crystal & space group & functional & remark & hole effective mass (harmonic mean over directions) [m₀] \\
\hline
monoclinic Al$_6$P$_3$SbAs$_2$ & Cm & r2SCAN+D3(BJ)-ATM & - & 0.359 \\
cubic NaCaP & F-43m & LDA & doubtful & 3.434 \\